Crystal & Symmetry & Case & Method & Remark & Result \\
\hline
reaction Si$_2$Cl$_6$* → SiCl$_2$SiCl$_3$* + Cl* on Ni-terminated δ-Ni$_2$Si(100) (axes b < a < c) precovered with 1.9 PF$_3$ per nm² & - & 1.05 nm² cell & optB88-vdW//rev-vdW-DF2 & the same calculation in rev-vdW-DF2 missed its lab check on clean surfaces' barriers; any barrier to entering the layer is left out & apparent activation energy relative to the gas-phase reactant -0.92 eV \\
thermal ALD of TiSi2 on Si/Ti-terminated C54-TiSi2(131) (axes a < b < c) from TiCpCl3, then SiHCl3, then H2 & - & doses: 10 Pa for 2 s then 100 Pa for 10 s then 100 Pa for 10 s, with 5 s purges & a mean-field microkinetic model on optB88-vdW//rev-vdW-DF2 (worse than guessing on published processes) & this model missed its lab check; the model has no sink for the precursor's carbon, so any that stays limits growth; some by-products' volatility is assumed; etching, with solid TiC favoured; that may be false, as this functional puts deposition too far uphill; etching may be this functional's error & net Si gain per ALD cycle at a substrate temperature of 300 °C -0.79 atoms/nm²; net Ti gain per ALD cycle at a substrate temperature of 300 °C -0.39 atoms/nm² \\
InP & F-43m & recoiling P atom, bonded to 4 In, 144-atom cell at 0 K, kicked about 3° off [110], 33° from pointing at a bonded neighbour, on a line that passes 0.2 Å from the P atom 4.2 Å ahead, one trajectory after a recoil of 17.2 eV & r²SCAN molecular dynamics & - & time to peak potential energy 189.2 fs; recoil atom displacement at peak potential energy 6.69 Å; shortest In-In interatomic distance in the supercell during the trajectory 2.69 Å; minimum In–P pair separation r$_{min}$ attained in the simulation box 1.81 Å; shortest P-P interatomic distance in the supercell during the trajectory 1.89 Å \\
clean Ru(0001) surface & - & band of the symmetric Ru-O stretch of O bonded to C and two Ru (mixed with the skeletal bend at Ru bonded to O and 9 Ru; one mode per cell) at the reacting site after the step OMe* → H2C=O* + H* (earlier: OMe is adsorbed alone), 1.0 nm² cell & r²SCAN+rVV10 & not checked against measurements; the product may have lower forms & infrared band strength per cell for out-of-plane polarisation 2.4 km/mol \\
gaseous BMe2(hfac) & - & name: (hexafluoroacetylacetonato)dimethylborane & binary-encounter-Bethe (BEB) theory on G0W0 levels//ωB97X-D3(BJ) & this method missed its lab check & σ$_{max}$ (total electron-impact ionization) 25.5 Å² \\
perovskite (SrZrO$_3$)_8 cell with Sc occupying 1 and Ta occupying 1 of the Zr positions & - & lowest arrangement found, stress-free, space group P-1, pseudocubic axes a ≤ b ≤ c & PBEsol & the same calculation in r2SCAN+rVV10 missed its lab check; its force constants are noisier than usual & a-axis soft-mode frequency 117 1/cm; b-axis soft-mode frequency 139 1/cm; frequency of the soft mode polarized along c 153 1/cm; fraction of the a-axis ionic permittivity due to the soft mode 0.13; Δε$_{soft}$/ε$_{ion}$ along b 0.09; Δε$_{soft}$/ε$_{ion}$ along c 0.18 \\
rutile TiO$_2$ & No. 136 & Ru atom occupying a Ti lattice site, charge -1, spin 1/2, about D2h symmetry, nucleus: Ti with 6 O at 1.94 to 2.01 Å, 3.57 Å from the atom with the most spin, mean of 4 alike & HSE06 & not checked against measurements & C$_Q$(⁴⁷Ti) -20.0 MHz; quadrupolar asymmetry parameter η$_Q$ 0.54 \\
a-InGaO (In:Ga = 1:1) & - & O atom (neighbours Ga at 1.86 Å (which has 5 O), In at 2.07 Å (4 O), In at 2.16 Å (5 O); 2.78 Å from the defect) at an O vacancy (charge 0; the missing O was bonded to 3 In and 1 Ga; nearest metals Ga at 1.6 Å, In at 2.1 Å, In at 2.3 Å, In at 2.6 Å and In at 3.2 Å) & HSE06 on r²SCAN geometries & such values missed their lab check; a learned potential made the glass & nuclear quadrupole coupling constant C_Q of ¹⁷O 5.25 MHz; η$_Q$ 0.86 \\